Simulation summary

cleavage of adsorbed TiNF into adsorbed TiF and one N adatom on the (N,Ti)-terminated (100) face of TiN; optB88-vdW//rev-vdW-DF2 (remark: this method puts whole depositions too far uphill); Δ_rE for separately adsorbed species: 2.97 eV
gaseous RhCl2(NH2)⁺, cation of: amidodichlororhodium; ωB97M-V//ωB97X-D3(BJ); GS spin multiplicity: 2
neutral F atom interacting with a neutral As atom in vacuum, ΔE = E_pair − ΣE_atom, lowest electronic state identified; scalar-relativistic LDA (remark: not checked against measurements); interaction energy ΔE_int at 1 Å: 35.59 eV; interaction energy ΔE_int at 1.1 Å: 17.35 eV; interaction energy ΔE_int at 1.2 Å: 6.812 eV; interaction energy ΔE_int at 1.3 Å: 0.800 eV; interaction energy ΔE_int at 1.4 Å: -2.554 eV; interaction energy ΔE_int at 1.5 Å: -4.341 eV
anatase TiO2, (101) film at +1% biaxial strain, space group C2/m, the ideal anatase cell's axes; DFT-PBEsol (remark: not checked against measurements); unit-cell edge length a: 3.745 Å; lattice parameter b: 3.807 Å; lattice parameter c: 9.622 Å; formula-unit volume: 34.30 Å^3; greatest deviation of any interaxial angle from 90°: 0.8 deg
InGaZnO4 (amorphous), Ga atom (bonded to 5 O; to 4 O without the defect; 3.60 Å from the defect) at interstitial H (charge -1; as a hydroxyl; nearest metals Zn at 2.4 Å, Zn at 2.5 Å, In at 2.6 Å, Zn at 3.0 Å and Ga at 3.4 Å); DFT (r2SCAN) (remark: such values missed their lab check; a learned potential made the glass; metals trap two of the electrons, and in HSE06 such forms are almost never as stable as charge +1; the sign means little, as η is near 1); ⁷¹Ga NMR quadrupolar coupling parameter C_Q: -11.3 MHz; η_Q: 1
CF2 on clean Ru(0001), coverage 0.99 × 10¹⁴ cm⁻², molecular state; r²SCAN+rVV10; shortest bond from adsorbate F to surface Ru: 2.38 Å; shortest bond from adsorbate C to surface Ru: 2.06 Å; largest change in C–F bond distance upon adsorption: 0.127 Å
decomposition of *CCCCC to *CCCC and *C over γ-TiAl(110) with Al termination; rev-vdW-DF2 (remark: not checked against measurements); Δ_rE for separately adsorbed species: 0.45 eV
amorphous indium-gallium oxide (1:1 In:Ga), O atom (neighbours In at 2.06 Å (which has 5 O), In at 2.08 Å (6 O), In at 2.14 Å (6 O)), undefected host, quenched structure no. 4, broadening width 1 eV, energies corrected to reproduce the experimental peak in ZnO; LAK with a full core hole on r²SCAN geometries (remark: not checked against measurements; a learned potential made the glass); O K-edge XANES peak height (absolute cross section, peak 1 of 4): 1.13 Mb; maximum cross-section σ_max of O K-edge absorption peak 2 of 4: 0.76 Mb; O K-edge absorption cross section at the 3rd of 4 peaks: 0.73 Mb; O K-edge absorption cross section at the 4th of 4 peaks: 0.40 Mb
Mo3Si (trimolybdenum silicide) (space group Pm-3n), Co_Mo; RPBE + defect scattering theory (remark: not checked against measurements; it's magnetic in only some functionals); Δρ_0/c in the dilute limit: 19.6 μΩ cm per at.%
elementary step AlF3* + * → AlF2* + F* on Rh(111); optB88-vdW//rev-vdW-DF2 (remark: this method puts whole depositions too far uphill); Δ_rE for separately adsorbed species: 1.11 eV
amorphous phase of In-Ga-Zn-O with 1:3:2 cation stoichiometry, O atom (bonded to 2 Ga and 1 Zn; 3.84 Å from the defect) at an O vacancy holding one H (charge -1; as H on metal; the missing O was bonded to 3 Ga; nearest metals Ga at 1.4 Å, In at 2.1 Å, Zn at 2.4 Å, Ga at 3.3 Å and Ga at 3.4 Å); DFT (r2SCAN) (remark: not checked against measurements; a learned potential made the glass; metals trap two of the electrons, and in HSE06 such forms are almost never as stable as charge +1; without the cell's charged background, about 0.2 eV higher per unit of positive charge; with the core hole its sign may differ); initial-state ΔBE(O 1s) vs. the O mean in the defect-free film: 0.62 eV; O 1s binding energy shift without final-state effects, relative to the same atom in the absence of the defect: -0.01 eV
the reaction CH4* → CH3* + H* on Co/Si-terminated CoSi(100); optB88-vdW//rev-vdW-DF2 (remark: not checked against measurements); Δ_rE for separately adsorbed species: 0.22 eV
gaseous Si(OMe)3⁺, singlet, cation of: trimethoxosilicon; ωB97X-D3(BJ); center–ligand internuclear distance R(Si–O): 1.561 Å; angle O-Si-O: 120 deg
a-Al2O3 (7.2 OH/nm²), reaction CHO2* + H* → H2 + CO2* at a full inhibitor layer of HCOOH (bound by HCOOH + OH* → CHO2* + H2O; 4.5 per nm²), 1.11 nm² periodic slab model; HSE06-D3(BJ)//r²SCAN+rVV10 (remark: r2SCAN+rVV10 missed its lab check on layers' densities and losses; a product that is written as adsorbed lies loose; one patch of a glass that a learned potential made; other bonds change too; the gaseous product is hardly bound there; the initial surface has a lower form; the slab has a lower form); reaction energy with products adsorbed: 1.15 eV
amorphous SiO2 containing one OH for every six silicon atoms (simulated as Si36O75H6), reaction Si-OH + H2O → Si-OH + H2O of one molecule with one Si-OH bond, scission of one typical 1.6 Å bond, first shell of attacked Si: 4 O, of departing O: 1 H + 1 Si, O-centered angle involving this bond 126°; PBE0-D3(BJ) on r²SCAN+rVV10 geometries (remark: not checked against measurements; the glass is a bond-switching model; other bonds change too); pre-reaction complex (PRC) formation energy from the free gas molecule and the empty glass host: 0.11 eV
Br-covered Mo(110) (0.9 Br atoms per nm² on the terrace), etch step *MoBr2 + *Br → MoBr3(g) (the Mo is an adatom, and takes Br from the terrace), in-plane supercell area: 1.12 nm2; RPBE//r²SCAN+rVV10 (remark: not checked against measurements; other bonds change too; the open-shell product is less sure); energy of reaction with the products at infinite separation: 4.46 eV; E_des(product): 3.88 eV
clean Cu(111), tetrakis(tert-butoxo)hafnium adsorbed on a full inhibitor layer of aniline (bound by aniline → C6H6N* + ½ H2; 5.4 per nm²), less one molecule per cell,, 1.48 nm² surface unit cell, gas-phase pressure of 10 Pa; transition-state theory on r²SCAN+rVV10 (remark: not checked against measurements; with estimated vibrations); log10 θ_eq of the intact molecule at 250 °C, neglecting reactions: -9.8
gas-phase dissociative ionization e⁻ + Me2NNH2 → NMe2 + NH2⁺ + 2 e⁻, parent molecule: 1,1-dimethylhydrazine; PBE0-D3(BJ)//ωB97X-D3(BJ); 0 K thermochemical limit for the reaction: 13.58 eV
HCO⁻ formation by electron attachment to gas-phase HCOCl with loss of a neutral chlorine atom; PBE0-D3(BJ)//ωB97X-D3(BJ) (remark: not checked against measurements); 0 K thermochemical limit for the reaction: 3.36 eV
unsupported 5-cation-layer (111) slab cleaved from ferroelectric o-HfO2 (Pca21), polar axis c, in-plane lattice relaxed, with areas as cut, with 1 × (OH⁻ added on the positive face and H⁺ added on the negative face) per 45 Å² cell; r²SCAN+rVV10 (remark: not checked against measurements); average cation Bader charge in cation layer 1 (counted from the positive polar surface): 2.64 e; average cation Bader charge in cation layer 2 (counted from the positive polar surface): 2.66 e; average cation Bader charge in cation layer 3 (counted from the positive polar surface): 2.66 e; average cation Bader charge in cation layer 4 (counted from the positive polar surface): 2.66 e; average cation Bader charge in cation layer 5 (counted from the positive polar surface): 2.63 e
gas-phase reaction ZnMeI → ZnMe + I; a collision-limit estimate on ωB97M(2)//PBE0-D3(BJ) (remark: not checked against measurements); upper-bound log10 k(p→∞) at 200 °C, with k in s⁻¹: -21.3; upper-bound log10 k(p→∞) at 300 °C, with k in s⁻¹: -14.7; upper-bound log10 k(p→∞) at 400 °C, with k in s⁻¹: -10.1
the aqueous cleavage of the Si-O bond of Si(OH)2F-OH by HF, 3 further explicit waters, etchant at 1 mol/L, associative path; LC-ωPBE-D3(BJ)/SMD//B3LYP-D4 (remark: this method missed its lab check); ΔG of the reactant complex vs. separated reactants (25 °C): 15.2 kJ/mol; free energy of TS1 with respect to the isolated reactants at 25 °C (Si–F formation with 2 H transfers): 40.8 kJ/mol; relative free energy ΔG of the adduct IM1 at 25 °C (separated reactants taken as zero): 26.3 kJ/mol; relative Gibbs energy of the adduct INT2 (25 °C, separated reactants as zero): 15.6 kJ/mol; Gibbs energy ΔG of the Si–O bond-breaking transition state TS3 at 25 °C referenced to infinitely separated reactants: 27.4 kJ/mol; G_rel of the product complex (25 °C, reference: infinitely separated reactants): 4.6 kJ/mol
amorphous phase of La2O3, reaction La-O + HF → La-F + H-O of one molecule with one La-O bond, one representative bond of length 2.48 Å between the attacked La (bound to 7 O) and the departing O (bound to 4 La, at 93°, 98° and 103° to the bond); r²SCAN+rVV10 (remark: a learned potential made the glass); calculated E_LUMO − E_HOMO at Γ for the starting cell without the molecule: 3.71 eV
process SeOF4(g) + e⁻ → SeOF3(g) + F⁺(g) + 2e⁻; r²SCAN-D4//ωB97X-D3(BJ) (remark: not checked against measurements); 0 K thermochemical limit for the reaction: 20.47 eV